Simulation summary

interstitial oxygen near the interface between amorphous Al2O3 and the underlying amorphous InGa3Zn2O8, within amorphous Al2O3, 2.9 Å off interface 2, attached to 4 Al in charge state q = +2, to 3 Al in charge state q = -2 / TASK (remark: one site in one model; shallow levels aren't counted) / thermodynamically stable charge state with EF at the valence band maximum of amorphous InGa3Zn2O8: 0.00 e / charge state of lowest formation energy at the conduction band minimum of amorphous InGa3Zn2O8: -2 e
oxygen vacancy with incorporated sulfur near the interface between amorphous HfO2 and the amorphous InGa3Zn2O8 beneath it, at a depth of 0.7 Å in amorphous InGa3Zn2O8 from interface 1 / TASK (remark: one site in one model; shallow levels aren't counted; includes a wider rearrangement of the stack; its depth differs with its charge) / thermodynamically stable charge state with EF at the valence band maximum of amorphous InGa3Zn2O8: 4 e / charge state of lowest formation energy at the conduction band minimum of amorphous InGa3Zn2O8: 0.00 e